First-principles data

Ca<sub>3</sub>SeC<sub>3</sub> in No. 187, -0.75% uniaxial strain along [0001] by r2SCAN meta-GGA => cell volume per atom 18.9 Å^3/atom
Cu<sub>3</sub>VS<sub>2</sub>Te<sub>2</sub> in No. 35 by DFT-LDA (remark: doubtful: it includes the strain energy of another functional's geometry) => E<sub>f</sub> -0.42 eV per atom
strontium nickel germanide (SrNiGe) in No. 129 by GGA-PBEsol => E<sub>f</sub> -0.50 eV per atom
Zn<sub>5</sub>Ag<sub>3</sub>Al<sub>4</sub> intermetallic in No. 8 by SevenNet-l3i5 (machine-learned potential) => Voigt–Reuss–Hill shear modulus 14.13 GPa, Hill-averaged Young's modulus 39.84 GPa, highest zone-center phonon frequency of the computed cell 251.4 cm⁻¹, ν<sub>H</sub> 0.410, longitudinal sound velocity v<sub>l</sub> (polycrystalline) 3.805 km s⁻¹, aggregate shear-wave velocity V<sub>S</sub> 1.488 km s⁻¹
Cd5MgSe3Te3 in P3m1 by GGA-PBEsol => bulk modulus 45 GPa
Ag<sub>3</sub>PdNi intermetallic in No. 10, at 16 GPa by MACE-MPA-0 (machine-learned potential) (remark: without LO-TO splitting) => top zone-centre optical mode 260 cm⁻¹
Hf<sub>2</sub>ZrS<sub>2</sub>Se<sub>4</sub> in No. 12, -1% biaxial strain in the (001) plane by DD-RSH-CAM => calculated band gap 1.26 eV
Mg3AlGaS6 in R3m by r2SCAN meta-GGA (remark: doubtful: two programs disagree under PBEsol) => calculated band gap 0.77 eV
Ge<sub>3</sub>Se<sub>4</sub>O<sub>2</sub> in No. 1, -1.2% biaxial strain in the (010) plane by r2SCAN meta-GGA => ε(0) 10.5
Sc<sub>2</sub>CuAl<sub>3</sub> intermetallic in No. 8 by MACE-MPA-0 (machine-learned potential) => Voigt–Reuss–Hill shear modulus 57.57 GPa, Hill-averaged Young's modulus 139.1 GPa, ν<sub>H</sub> 0.208, longitudinal sound velocity v<sub>l</sub> (polycrystalline) 6.523 km s⁻¹, aggregate shear-wave velocity V<sub>S</sub> 3.962 km s⁻¹, Debye temperature Θ<sub>D</sub> from the average sound velocity 500.2 K
calcium copper antimonide (CaCuSb) in No. 129 by r²SCAN+SOC => D(E) averaged from about 0.4 eV below to about 0.4 eV above E<sub>F</sub> 0.123 states/eV per atom
lanthanum lutetium phosphide (LaLuP<sub>2</sub>) in No. 123 by HSE12s (remark: without LO-TO splitting) => top zone-centre optical mode 294 cm⁻¹
Rh2In3 in P-3m1, at 16 GPa by rMS-RPBEl => cell volume per atom 17.4 Å^3/atom
Al<sub>4</sub>N<sub>2</sub>PAs in No. 121 by PET-OMat-S (machine-learned potential) (remark: without LO-TO splitting) => top zone-centre optical mode 523 cm⁻¹
K<sub>4</sub>Na<sub>2</sub>PBi in No. 187 by HISS => calculated band gap 0.68 eV
magnesium mercury zinc telluride (MgHgZn<sub>2</sub>Te<sub>4</sub>) in No. 156 by GGA-PBEsol => Debye temperature Θ<sub>D</sub> from the average sound velocity 178.0 K
monoclinic tungsten diphosphide by r2SCAN meta-GGA => D(E) averaged from about 0.2 eV below to about 0.2 eV above E<sub>F</sub> 0.269 states/eV per atom, Drude ħω_p (rms average over x, y and z) 2.877 eV, directionally averaged resistivity–mean free path product 27.71 10⁻¹⁶ Ω m²
BaSrNiGa intermetallic in No. 160, at 2 GPa by GGA-PBEsol => lattice constant a 4.188 Å, unit cell dimension c 23.46 Å, density ρ 4.939 g/cm^3, ⟨d<sub>NN</sub>⟩ 2.796 Å, mean Ni-site bond distance (CN = 3) 2.418 Å
CaCd2ZnS4 in R3m by GGA-PBEsol => calculated band gap 1.32 eV
zirconium selenide (Zr<sub>2</sub>Se) in No. 194 by optB88-vdW (remark: without LO-TO splitting) => top zone-centre optical mode 242 cm⁻¹
SrCaMgAsP in No. 36 by PET-OMAD-S (machine-learned potential) => E<sub>f</sub> -1.10 eV per atom
LaPtGe<sub>2</sub>Si in No. 107 by SevenNet-l3i5 (machine-learned potential) => elastic constant C<sub>44</sub> 23.93 GPa, ν<sub>H</sub> 0.393, longitudinal sound velocity v<sub>l</sub> (polycrystalline) 3.921 km s⁻¹, aggregate shear-wave velocity V<sub>S</sub> 1.649 km s⁻¹, Debye temperature Θ<sub>D</sub> from the average sound velocity 204.8 K
CrPt intermetallic in No. 123 by r²SCAN-L (remark: not the ground state) => E<sub>f</sub> -0.07 eV per atom
TlPS<sub>3</sub> in No. 71 by GGA-PBEsol => lowest zone-center optical phonon frequency (negative if imaginary) 23.99 cm⁻¹